Compound, Symmetry, Theory, Remark, Hole mass (harmonic mean over directions) [m_e]
Cs5K3S2Se2, Cm, GGA-PBEsol, doubtful, 2.368